With transition-state theory on r2SCAN+rVV10 (no better than guessing on published processes), we obtain for the initial uptake of bis(ethylcyclopentadienyl)ruthenium after the inhibitor ethanol (100 Pa; a full layer wherever it stays) on bare Mo(110) surface versus a methylated amorphous SiO2 surface used to model SiOCH, with 2.8 Si-CH3 and 1.4 OH per nm² (precursor partial pressure 10 Pa) (remark: this method missed its lab check on sticking probabilities; first steps on ideal surfaces, not a film's selectivity; one patch of a glass that a learned potential made; the slab may have a lower form; this approach missed its lab check on selectivity; uptake on Mo(110) is rough; uptake on SiOCH is rough) a lg of the substrate-to-substrate uptake rate ratio, Mo(110) divided by SiOCH, T = 250 °C of 9.0 and a lg of the substrate-to-substrate uptake rate ratio, Mo(110) divided by SiOCH, T = 350 °C of 6.7.